Calculated properties

orthorhombic ZnGeN2 (100) surface (space group Pna21), film thickness 13.6 Å | GGA-PBEsol | surface energy σ 1.77 J m⁻²
rhombohedral GeTe (11-20) surface, film thickness 12.5 Å | PET-OMAD-S (machine-learned potential) | surface energy σ 0.34 J m⁻²
CoCuAl2 (110) surface (space group P4/mmm), film thickness 8.1 Å | GGA-PBEsol | surface energy σ 1.78 J m⁻²
GaAlO3 (10-11) surface (space group R-3), film thickness 8.1 Å | GGA-PBE (remark: doubtful: it includes the strain energy of another functional's geometry) | surface energy σ 1.89 J m⁻²